DFT results

When one N2 molecule in LaAlO3 glass (at one cell's bottleneck, in a ring of 2 Al, 2 La and 4 O atoms, centred 1.54 Å from the nearest atom of the undisturbed glass, closest contact N to O 2.32 Å) is calculated with r2SCAN on r2SCAN+rVV10 geometries (remark: not checked against measurements; a learned potential made the glass; bonds of the glass change; a lower path may be missing), the permeation activation energy E_P (maximum along the most favorable pathway through the glass, measured from the free gas) is 3.44 eV and the E_a for diffusion (highest transition state on the easiest route through the glass vs. the most stable site) is 2.51 eV. When one CO molecule in GeS2 glass (at the bottleneck in one periodic cell, closest contact 3.21 Å between C of the gas and S of the glass, opening centred 2.85 Å from the nearest atom of the undisturbed structure) is calculated with r2SCAN on r2SCAN+rVV10 geometries (remark: not checked against measurements; a learned potential made the glass; the barrier is only a lower bound for its path), the permeation activation energy E_P (maximum along the most favorable pathway through the glass, measured from the free gas) is 0.95 eV and the E_a for diffusion (highest transition state on the easiest route through the glass vs. the most stable site) is 1.05 eV. We ran PBE0-D3(BJ) on r2SCAN+rVV10 geometries on one H2 molecule in GeSe2 glass (at the bottleneck in one periodic cell, closest contact 2.77 Å between H of the gas and Se of the glass, opening centred 2.59 Å from the nearest atom of the undisturbed structure) (remark: not checked against measurements; a learned potential made the glass) and found that its permeation activation energy E_P (maximum along the most favorable pathway through the glass, measured from the free gas) is 0.22 eV and its E_a for diffusion (highest transition state on the easiest route through the glass vs. the most stable site) is 0.37 eV. We ran r2SCAN on r2SCAN+rVV10 geometries on one H2 molecule in Sc2O3 glass (at one cell's bottleneck, in a ring of 4 Sc and 4 O atoms, centred 1.71 Å from the nearest atom of the undisturbed glass, closest contact H to O 1.76 Å) (remark: not checked against measurements; a learned potential made the glass; for the intact gas, which may also react with the glass) and found that its permeation activation energy E_P (maximum along the most favorable pathway through the glass, measured from the free gas) is 1.91 eV and its E_a for diffusion (highest transition state on the easiest route through the glass vs. the most stable site) is 1.31 eV. We ran r2SCAN+rVV10 on one Xe atom in TiSi2O6 glass (at one cell's bottleneck, in a ring of 4 Ti, 4 Si and 8 O atoms, centred 1.75 Å from the nearest atom of the undisturbed glass, closest contact Xe to O 2.91 Å) (remark: not checked against measurements; a learned potential made the glass; bonds of the glass change) and found that its permeation activation energy E_P (maximum along the most favorable pathway through the glass, measured from the free gas) is 2.71 eV, its E_a for diffusion (highest transition state on the easiest route through the glass vs. the most stable site) is 2.96 eV and its change in the permeation barrier due to zero-point motion is 0.02 eV. When one Kr atom in Y2Si2O7 glass is calculated with PBE0-D3(BJ) on r2SCAN+rVV10 geometries (remark: not checked against measurements; a learned potential made the glass; in some cells a lower path may be missing, or counted from a lower form of the glass), the median permeation activation energy E_P (5 cells, maximum along the most favorable pathway through the glass, measured from the free gas) is 4.48 eV and the median diffusion barrier over 5 cells (highest point on the lowest-barrier path through the glass, relative to the lowest-energy site) is 3.32 eV. We ran PBE0-D3(BJ) on r2SCAN+rVV10 geometries on one He atom in x = 1.5 composition of a-SiOₓ modeled by Si44O66 (remark: not checked against measurements; the glass is a bond-switching model) and found that its median permeation activation energy E_P (5 cells, maximum along the most favorable pathway through the glass, measured from the free gas) is 0.18 eV and its median diffusion barrier over 5 cells (highest point on the lowest-barrier path through the glass, relative to the lowest-energy site) is 0.23 eV. We ran rev-vdW-DF2 on r2SCAN+rVV10 geometries on one N2 molecule in MgSiO3 glass (remark: not checked against measurements; a learned potential made the glass; in some cells a lower path may be missing, or the top is approximate, as no saddle converged, or counted from a lower form of the glass, or one of the path's saddles is unconfirmed, so the barrier may be too low) and found that its median permeation activation energy E_P (5 cells, maximum along the most favorable pathway through the glass, measured from the free gas) is 3.13 eV and its median diffusion barrier over 5 cells (highest point on the lowest-barrier path through the glass, relative to the lowest-energy site) is 3.17 eV. We ran r2SCAN on r2SCAN+rVV10 geometries on one NO molecule in a-SiO2 (1 OH per 6 Si, Si36O75H6 supercell) (at one cell's bottleneck, in a ring of 6 Si and 6 O atoms, centred 1.96 Å from the nearest atom of the undisturbed glass, closest contact N to O 2.40 Å) (remark: not checked against measurements; the glass is a bond-switching model; the search can miss sites where the gas takes an electron or reacts) and found that its permeation activation energy E_P (maximum along the most favorable pathway through the glass, measured from the free gas) is 1.27 eV and its E_a for diffusion (highest transition state on the easiest route through the glass vs. the most stable site) is 1.41 eV. When one He atom in GeO2 glass (at one cell's bottleneck, in a ring of 7 Ge and 7 O atoms, centred 1.95 Å from the nearest atom of the undisturbed glass, closest contact He to O 2.32 Å) is calculated with r2SCAN on r2SCAN+rVV10 geometries (remark: not checked against measurements; a learned potential made the glass), the permeation activation energy E_P (maximum along the most favorable pathway through the glass, measured from the free gas) is 0.47 eV and the E_a for diffusion (highest transition state on the easiest route through the glass vs. the most stable site) is 0.45 eV. We ran r2SCAN on r2SCAN+rVV10 geometries on one He atom in Na2Si2O5 glass (at one cell's bottleneck, in a ring of 4 Na, 1 Si and 5 O atoms, centred 1.21 Å from the nearest atom of the undisturbed glass, closest contact He to Na 1.92 Å) (remark: not checked against measurements; a learned potential made the glass; bonds of the glass change) and found that its permeation activation energy E_P (maximum along the most favorable pathway through the glass, measured from the free gas) is 0.63 eV and its E_a for diffusion (highest transition state on the easiest route through the glass vs. the most stable site) is 0.61 eV. When one triplet O2 molecule in SnO2 glass (at one cell's bottleneck, in a ring of 5 Sn and 5 O atoms, centred 1.66 Å from the nearest atom of the undisturbed glass, closest contact O to O 2.20 Å) is calculated with r2SCAN on r2SCAN+rVV10 geometries (remark: not checked against measurements; a learned potential made the glass; bonds of the glass change; the search can miss sites where the gas takes an electron or reacts; one of the path's saddles is unconfirmed, so the barrier may be too low), the permeation activation energy E_P (maximum along the most favorable pathway through the glass, measured from the free gas) is 3.95 eV and the E_a for diffusion (highest transition state on the easiest route through the glass vs. the most stable site) is 3.79 eV.